First-principles data

Task: estimate the r²SCAN result for Rb4AuI3 [Cmmm].
Answer: minimum optical phonon frequency ω_min at the Γ point (imaginary modes negative) 22.67 cm^-1, mean electronic dielectric constant ε_∞ 2.835 and zero-frequency electronic refractive index (directional average) 1.684